{"compound": "CuAu-ordered AlAs2Ga", "space_group": "#115", "system": "Ag in an interstitial position (Ag_i), an ordered alloy", "method": "DD-RSH-CAM", "remark": "the guest may have taken a host atom's site", "nearest-neighbor Ag-As distance (charge state -1) [Å]": 2.43}
{"compound": "two-atom system of uncharged Zn and Xe in free space", "system": "lowest electronic state found, relative to the separate atoms", "method": "scalar-relativistic MP2", "remark": "not checked against measurements", "interatomic potential energy U(r) at r = 2.8 Å [eV]": 0.554, "interatomic potential energy U(r) at r = 3 Å [eV]": 0.308, "interatomic potential energy U(r) at r = 3.25 Å [eV]": 0.133, "interatomic potential energy U(r) at r = 3.5 Å [eV]": 0.044, "interatomic potential energy U(r) at r = 3.75 Å [eV]": 0.001}